First-principles data

ZrTa5Al3C3 (Cm) | DFT (r2SCAN) | density 10.48 g/cm³ | mean distance to the nearest neighbour 2.349 Å | lattice constant a 5.378 Å | lattice constant b 9.306 Å | lattice constant c 7.271 Å | β of the conventional cell 104.3 °
Rb2H2S (I4/mmm) | DFT-PBEsol | elastic constant C33 30.62 GPa | elastic constant C44 4.79 GPa | Poisson's ratio (Hill average) 0.307 | longitudinal speed of sound in a polycrystal 3.105 km/s | transverse speed of sound in a polycrystal 1.638 km/s | elastic Debye temperature 192.9 K
orthorhombic La₂PtCu (Amm2), -3.6% equibiaxial strain in (100) | hybrid DFT (HSE06) (remark: without LO-TO splitting) | highest zone-center phonon frequency 151 cm-1
tetragonal K₂BeGeTe₄ (I4̄), +3% (001) biaxial strain, out-of-plane dimension fixed | DFT (r2SCAN) | static dielectric constant 14.5
RbBiO2 (C2/c) | DFT-PBEsol | volume 21.0 Å³/atom
tetragonal CdAt₂ (P4₂/nmc) | rVV10 | mean electron effective mass 0.11 m_e
tetragonal AGSe (P4̄m2), +2.4% uniaxial deformation along [110], cell otherwise fixed | DFT (r2SCAN) | energy relative to the unstrained cell 2.878 meV/atom | uniaxial stress, positive in tension 1.623 GPa
rhombohedral RuCo₂Ni₂ (R3̄m), -0.8% equibiaxial strain in (0001) | MACE-MPA-0 (machine-learned potential) (remark: without LO-TO splitting) | highest zone-center phonon frequency 249 cm-1